PBEsol run on monoclinic Ag4CuInSn2 (Pm), (010) in-plane biaxial strain of -3% finished: calculated band gap = 0.00 eV
LDA run on orthorhombic GeTiO4 (Cmmm) finished: calculated band gap = 1.09 eV